[DFT-PBEsol] Al₂TaC₃ (P3̄m1), under biaxial strain of -1% in the (101̄0) plane: frequency of the lowest Γ-point optical mode (negative values denote imaginary frequencies) = 84.39 1/cm
[MACE-MPA-0 (machine-learned potential)] SrCaSn2O6 (Amm2): G_Hill = 63.43 GPa, VRH Young's modulus = 162.1 GPa, max. Γ phonon freq. (computed cell) = 657.4 1/cm, energy of mixing ΔE_mix (reference states: CaSnO₃ and SrSnO₃, both in space group Cmcm) = 6.209 meV/atom, Poisson's ratio (Voigt–Reuss–Hill average) = 0.278, longitudinal acoustic velocity (polycrystalline average) = 5.959 km/s
[DFT-PBEsol] NaCdP (P63/mmc): frequency of the lowest Γ-point optical mode (negative values denote imaginary frequencies) = -49.40 1/cm
[SCAN+rVV10] W₇Ir (C2/m): average DOS within approximately ±0.2 eV of the Fermi level = 0.672 states/eV per atom